First-principles data

* SrTlClBr2 in P21/m: r²SCAN hole mass (harmonic mean over directions) 1.922 m_e, highest zone-centre vibration of the computed cell 186.1 cm⁻¹
* CsLiZnTe2 in I-4m2: PET-OMat-S (machine-learned potential) (remark: without LO-TO splitting) highest zone-center phonon frequency 309 cm-1
* Si3GeSn2 in I-4m2, +3% biaxial strain in the (001) plane: PBEsol (remark: without LO-TO splitting) highest zone-center phonon frequency 347 cm-1
* AlInSbBi in Pmm2, -0.8% biaxial strain in the (010) plane: r²SCAN volume 33.3 Å³/atom